formula, space group, case, theory, remark, result
diffusion of the pair of substitutional P and a vacancy on Si sites in bulk MnP-type NiSi, -, -, r2SCAN, not checked against measurements, diffusion barrier 1.48 eV
V_O migration along the (210) twin boundary of monoclinic HfO₂, -, charge +2, r2SCAN, this method missed its lab check; no finite-size charge correction; the two grains differ in potential, "diffusion barrier along [001] 1.02 eV; migration barrier in the plane, perpendicular to [001] 1.79 eV; lowest activation energy for migration along the boundary minus that in the bulk 0.21 eV"
dimolybdenum carbide, Pbcn, "Ge diffusion via vacancies, on the Mo site, paired with a V_Mo, axes a < c < b", PBEsol on r2SCAN geometries, not checked against measurements; activation energies built on it missed their lab check, "diffusion barrier along [001] 3.46 eV; in-plane (010) migration barrier, upper bound 3.51 eV; upper-bound activation energy for migration in three dimensions 3.59 eV; peak energy of the highest impurity–vacancy exchange step, measured from the most strongly bound impurity–vacancy pair 3.51 eV"
titanium silicon carbide, P6₃/mmc, Re interstitial migration, PBEsol on r2SCAN geometries, not checked against measurements, "in-plane migration barrier, (001) plane 1.28 eV; upper-bound activation energy for migration in three dimensions 8.51 eV; transition-state solution energy of Re, highest saddle, vs. elemental bulk Re 3.21 eV"
Ta₅N₆, P6₃/mcm, Na interstitial migration, r2SCAN, "not checked against measurements; the ideal crystal is unstable in this method; a lower path may be missing; may be a little too low, as the path may rely on the cell's periodic images", "in-plane migration barrier, (001) plane 4.97 eV; upper-bound activation energy for migration in three dimensions 8.60 eV; transition-state solution energy of Na, highest saddle, vs. elemental bulk Na 5.33 eV"
iridium monosilicide, Pnma, "Li diffusion via vacancies, Si-site species + V_Si pair, cell setting with b < a < c", optB86b-vdW on r2SCAN geometries, not checked against measurements; activation energies built on it missed their lab check, "diffusion barrier along [010] 0.78 eV; upper-bound activation energy for migration in three dimensions 1.52 eV; peak energy of the highest impurity–vacancy exchange step, measured from the most strongly bound impurity–vacancy pair 0.16 eV"
titanium disilicide, Cmcm, "Ir diffusion via vacancies, on the Si site, paired with a V_Si, axes a < c < b", optB86b-vdW on r2SCAN geometries, not checked against measurements; activation energies built on it missed their lab check, "in-plane migration barrier, (010) plane 1.16 eV; upper-bound activation energy for migration in three dimensions 2.44 eV; peak energy of the highest impurity–vacancy exchange step, measured from the most strongly bound impurity–vacancy pair 1.16 eV"
tungsten carbide, P6̄m2, "Zn diffusion via vacancies, substitutional on the C site, paired with V_C", PBEsol on r2SCAN geometries, not checked against measurements; activation energies built on it missed their lab check, "in-plane migration barrier, (001) plane 2.81 eV; upper-bound activation energy for migration in three dimensions 5.89 eV; peak energy of the highest impurity–vacancy exchange step, measured from the most strongly bound impurity–vacancy pair 1.19 eV"